First-principles data

Zn on the Ti site in titanium disilicide (space group #70) (cell axes in order of increasing length a, b, c) was studied in r2SCAN (remark: not checked against measurements), where its ΔE_f relative to the most stable Zn site (Ti-rich limit set by E_f = 0 for a native defect) equals 3.36 eV, its ΔE_f relative to the most stable Zn site (Si-rich limit set by E_f = 0 for a native defect) equals 0.00 eV and its E_f − E_f,min for Zn sites at mid-range chemical potentials equals 0.62 eV.
Within RPBE, Zn on Si's site in MoSi2 (space group I4/mmm) (remark: not checked against measurements) is found to have a ΔE_f relative to the most stable Zn site (Mo-rich limit set by E_f = 0 for a native defect) of 0.00 eV, a ΔE_f relative to the most stable Zn site (Si-rich limit set by E_f = 0 for a native defect) of 1.82 eV and an E_f − E_f,min for Zn sites at mid-range chemical potentials of 0.00 eV.